TiSbTe (Immm) by DFT-PBEsol => DOS near EF (about ±0.2 eV) 0.193 states/eV per atom, VRH shear modulus G 57.73 GPa, isotropic Young's modulus in the Voigt–Reuss–Hill (VRH) scheme 141.2 GPa, Poisson's ratio (Voigt–Reuss–Hill average) 0.223, longitudinal wave velocity of the polycrystalline aggregate 4.692 km/s, transverse wave speed cT in a polycrystalline solid 2.802 km/s
LaPdGe2Si (I4mm), (100) surface, 8.9 Å film by DFT-PBEsol => DOS near EF (about ±0.2 eV) 0.358 states/eV per atom
TaCu2Zn3 (#123), (110) surface plane, 6.0 Å film by r2SCAN+SOC => DOS near EF (about ±0.2 eV) 0.573 states/eV per atom
ordered CoGa0.8Al0.2 (#123), (110) surface plane, 6.0 Å film by DFT-r2SCAN => DOS near EF (about ±0.2 eV) 0.752 states/eV per atom
LaRhNiSnSb (#129), (100) surface plane, 8.8 Å film by r2SCAN+rVV10 (remark: doubtful) => DOS near EF (about ±0.2 eV) 0.508 states/eV per atom
NbCo3, (0001) thin film, about 14 Å thick, with Cu for the outermost Co by HSEsol => DOS near EF (about ±0.2 eV) 0.286 states/eV per atom, degree of spin polarisation around EF -17.47 %, highest spin moment of any atom 1.204 Bohr magnetons
Sc4RhNi2 (R-3m), (0001) surface, 21.6 Å film by TASK => DOS near EF (about ±0.2 eV) 0.451 states/eV per atom
Hf4C3N, (110) film, about 11 Å thick ({100} on the underlying cubic axes), with O for the outermost C by HSEsol => DOS near EF (about ±0.2 eV) 0.346 states/eV per atom
NbAlC (#129), (110) surface plane, 4.4 Å film by DFT-r2SCAN (remark: doubtful) => DOS near EF (about ±0.2 eV) 0.479 states/eV per atom
TiRuRhZn (P4mm), (110) surface, 6.5 Å film by DFT (LDA) => DOS near EF (about ±0.2 eV) 0.766 states/eV per atom
NbMo (Fd-3m), (111) surface, 11.1 Å film by DFT-PBEsol (remark: doubtful) => DOS near EF (about ±0.2 eV) 0.824 states/eV per atom
Pt4Ag (#12), (001) surface plane, 6.0 Å film by r2SCAN+rVV10 => DOS near EF (about ±0.2 eV) 1.407 states/eV per atom
Ag3Cu (#187) by DFT-r2SCAN => DOS near EF (about ±0.2 eV) 0.278 states/eV per atom, mean magnitude of the group velocity on the Fermi surface 13.01 10⁵ m/s
YPt2Ge (#194), (11-20) surface plane, 10.8 Å film by r2SCAN+SOC => DOS near EF (about ±0.2 eV) 0.428 states/eV per atom
NiWP2 (#194), (10-10) surface plane, 8.6 Å film by HSEsol => DOS near EF (about ±0.2 eV) 0.412 states/eV per atom
TaNb2Mo2Si10 (Fmmm), (001) surface, 11.4 Å film by v2-sregTM => DOS near EF (about ±0.2 eV) 0.524 states/eV per atom